First-principles data

PBE gives PNbS4 (I-4, No. 82) (ε_biax = +2% in the (001) plane) an E_strain of 0.775 meV atom⁻¹ and a mean in-plane stress σ∥ (positive = tensile) of 0.237 GPa.
PBE gives ordered Ge1.5Si1.5N4 (Imm2, No. 44) a min. optical phonon freq. at Γ (imag. as negative) of 168.9 cm^-1, a one-third of the trace of the high-frequency dielectric tensor of 6.124 and a mean long-wavelength refractive index of 2.475.
MACE-MPA-0 (machine-learned potential) gives Li2H6SeSO10 (P1, No. 1) (ε_biax = +0.8% in the (010) plane) a volume of 10.9 Å³ per atom.
r²SCAN gives Pb4SSeTe2 (Pm) (remark: doubtful) a directional harmonic mean hole mass ⟨1/mh*⟩⁻¹ of 0.147 mₑ.
AM05 gives ordered Hg0.5Zn0.5S (R3m, No. 160) a min. optical phonon freq. at Γ (imag. as negative) of 34.83 cm^-1.
PBEsol gives ordered W0.5Mo0.5Si2 (P2, No. 3) (ε_biax = +1.5% in the (100) plane) a cell length a of 4.547 angstrom, a cell parameter along the b axis of 6.689 angstrom, a lattice constant c of 8.057 angstrom, a calculated density of 7.970 g/cm^3, an average nearest-neighbor distance ⟨dNN⟩ of 2.583 angstrom and a minimum distance from W to its nearest neighbors of 2.597 angstrom.
SevenNet-0 (machine-learned potential) predicts that RuVSi4 (P4/mmm, No. 123) has a formation energy per atom of -0.31 eV atom⁻¹.
r²SCAN predicts that CdHgZnTe3 (P3m1, No. 156) has a Debye temperature from elastic constants of 166.0 K.
HSE06@PBE gives WO3 (Cmcm, No. 63) a computed band-gap energy of 2.95 eV. Experiment gives WO3 (P21/c) a band gap of 2.6 eV (bulk).
LDA predicts that TaTiN2 (P4/mmm, No. 123) (ε_biax = +2.4% in the (001) plane) has a computed band-gap energy of 0.00 eV.
PET-OMAD-S+D3(BJ) (machine-learned potential) gives In3GaSe3S (P3m1) (+1.6% biaxial strain in the (0001) plane) (remark: without LO-TO splitting) a highest Γ-point phonon frequency of 276 cm^-1.
r²SCAN predicts that PbTiN2 (P4/nmm) (-1.2% biaxial strain in the (100) plane) has an E_strain of 2.603 meV atom⁻¹ and a mean in-plane stress σ∥ (positive = tensile) of -2.228 GPa.
MACE-MPA-0 (machine-learned potential) predicts that HfWO4 (Pc, No. 7) (ε_biax = -1.5% in the (100) plane) has a volume of 11.7 Å³ per atom.
PBEsol predicts that Fe2GeSi (P-6m2) (+2% biaxial strain in the (0001) plane) has a net magnetic moment μ of 0.54 μB/atom. Measurements on unstrained FeSi0.5Ge0.5 (alloy, cubic FeSi type, P213) find a saturation moment per atom of 0.1 μB (polycrystal, 5 K, spontaneous moment, SQUID magnetometry).
RPBE predicts that an ultrathin sheet of FeCoO4 (in-plane εxx = εyy = +2%) has a net magnetic moment μ of 0.46 μB/atom.
r²SCAN predicts that Nb5C6 (P63/mcm) (on the lattice of Nb5N6) has an average nearest-neighbor distance ⟨dNN⟩ of 2.159 angstrom and an average of the 5 shortest interatomic distances from the C site of 2.165 angstrom.